Simulation summary

According to r²SCAN, Sr5(PO4)3F (P63/m, #176) has a density of 4.12 g/cm3, a decomposition energy ΔEd (compound minus competing phases) of -24 meV/atom and an E_coh of 5.84 eV atom⁻¹. Experiment gives it a density of 4.19 g/cm³ (apatite, synthetic).

According to r²SCAN, HfNiH3 (Cmcm, #63) has a density of 10.45 g/cm3, a decomposition energy ΔEd (compound minus competing phases) of -88 meV/atom, an E_coh of 4.04 eV atom⁻¹ and an electronic DOS g(EF) of 0.22 per eV per atom.

At the r²SCAN+rVV10 level, PN2H (R3) shows a density of 2.46 g/cm3, a decomposition energy ΔEd (compound minus competing phases) of 25 meV/atom and an E_coh of 4.36 eV atom⁻¹.

According to r²SCAN, KZn4As3 (R-3m, #166) has a density of 5.00 g/cm3 and an E_coh of 2.30 eV atom⁻¹.

According to r²SCAN, Bi2O3 (P-421c, #114) has a density of 8.90 g/cm3, a decomposition energy ΔEd (compound minus competing phases) of 8 meV/atom and an E_coh of 3.89 eV atom⁻¹. Measurements on Bi2O3 (P-421c) find a density of 9.17 g/cm³ (β, metastable phase). Measurements on Bi2O3 (P21/c) find a cohesive energy of 1735.6 kJ/mol (298 K, enthalpy of atomisation at 298.15 K).

According to r²SCAN+rVV10, RePTe (Pmn21, #31) has a density of 10.26 g/cm3 and an E_coh of 4.83 eV atom⁻¹.

At the r²SCAN+D4 level, CuHgSI (Pmc21, #26) shows a density of 6.82 g/cm3 and a decomposition energy ΔEd (compound minus competing phases) of 43 meV/atom. Measurements on CuHgSI (orthorhombic, low-temperature) find a density of 6.71 g/cm³.

According to r²SCAN, Nb2C (Pnma, #62) has a density of 7.78 g/cm3, a decomposition energy ΔEd (compound minus competing phases) of -65 meV/atom, an E_coh of 7.42 eV atom⁻¹ and an electronic DOS g(EF) of 0.20 per eV per atom. As measured, Nb2C (hexagonal, P63/mmc) has a cohesive energy of 8.1 eV per atom (atomization energy from thermochemical data at 298 K). As measured, Nb2C (β, hexagonal) has a density of 7.85 g/cm³ (X-ray density).

According to r²SCAN+rVV10, NaCaAg2Te4 (I4mm, #107) has a density of 6.11 g/cm3, a decomposition energy ΔEd (compound minus competing phases) of 30 meV/atom, an E_coh of 3.18 eV atom⁻¹ and an electronic DOS g(EF) of 0.19 per eV per atom.

According to vdW-DF-cx, Ge2Sb2Te3Se2 (P-3m1, #164) has a density of 6.28 g/cm3.

According to r²SCAN, LiAg2Ga (Fm-3m, #225) has a density of 7.76 g/cm3, a decomposition energy ΔEd (compound minus competing phases) of -12 meV/atom, an E_coh of 2.73 eV atom⁻¹ and an electronic DOS g(EF) of 0.27 per eV per atom.

At the r²SCAN level, BeMo2O7 (C2) shows a density of 3.57 g/cm3, a decomposition energy ΔEd (compound minus competing phases) of 48 meV/atom and an E_coh of 5.70 eV atom⁻¹.

At the r²SCAN level, CsIrPtAs2 (I-4m2, #119) shows a density of 9.23 g/cm3, a decomposition energy ΔEd (compound minus competing phases) of 93 meV/atom, an E_coh of 4.33 eV atom⁻¹ and an electronic DOS g(EF) of 0.61 per eV per atom.

At the r²SCAN level, LaInSiS4 (P21, #4) shows a density of 3.65 g/cm3 and an E_coh of 4.62 eV atom⁻¹.

According to r²SCAN+rVV10, ScSiTe3 (R-3) has a density of 4.96 g/cm3, a decomposition energy ΔEd (compound minus competing phases) of -47 meV/atom and an E_coh of 4.11 eV atom⁻¹.

At the r²SCAN+rVV10 level, LiZnP (P63mc, #186) shows a density of 3.86 g/cm3, a decomposition energy ΔEd (compound minus competing phases) of 37 meV/atom and an E_coh of 2.89 eV atom⁻¹.